{"compound": "Sc3RuAg2", "space_group": "P4/mmm", "system": "+1% uniaxial strain along [001]", "method": "HSEsol", "density of states within about 0.2 eV of the Fermi level [states/eV per atom]": 0.506, "energy relative to the unstrained cell [meV/atom]": 0.476, "uniaxial stress, positive in tension [GPa]": 1.119}
{"compound": "CaWO4 (calcium tungsten oxide)", "space_group": "P2/c", "system": "-1.6% equibiaxial strain in (100)", "method": "hybrid DFT (HSE06)", "theoretical smallest direct gap [eV]": 5.192}
{"compound": "cinnabar-type HgSe", "space_group": "P3221", "experimental value": "HgSe (F-43m): formation enthalpy = -10.4 kcal/mol (298 K)", "method": "RPA@r2SCAN", "energy of formation [eV per atom]": -0.23}
{"compound": "VCrW", "space_group": "I4mm", "method": "hybrid DFT (HSE06)", "volume [Å³ per atom]": 13.3}
{"compound": "MnPd2Pb intermetallic", "space_group": "Fm-3m", "system": "+1.2% equibiaxial strain in (001)", "method": "hybrid DFT (HSE06)", "lowest optical phonon at the zone centre (negative if imaginary) [cm⁻¹]": 84.82}
{"compound": "BeZnGe2As4", "space_group": "I-4", "system": "-1% uniaxial strain along [110]", "method": "DFT (PBEsol)", "energy relative to the unstrained cell [meV/atom]": 0.799, "uniaxial stress, positive in tension [GPa]": -1.231}
{"compound": "W5MoN6", "space_group": "P-62m", "method": "DFT (PBEsol)", "energy of formation [eV per atom]": -0.32}
{"compound": "Pt4Sb (platinum antimonide)", "space_group": "I4/m", "method": "LAK", "volume [Å³ per atom]": 17.3}
{"compound": "BaYPd2Ga2 intermetallic", "space_group": "P-3m1", "method": "r2SCAN+SOC", "theoretical band gap [eV]": 0.00}
{"compound": "Cu2NiSiSe4", "space_group": "Fmm2", "method": "M06-SX", "largest spin moment on one atom [μB]": 1.499}
{"compound": "Cd2Zn3O5 (cadmium zinc oxide)", "space_group": "R3m", "method": "hybrid DFT (HSE06)", "volume [Å³ per atom]": 13.6}
{"compound": "In2GaAsSb2", "space_group": "P3m1", "method": "DFT (r2SCAN)", "remark": "without LO-TO splitting", "top optical phonon [cm⁻¹]": 220}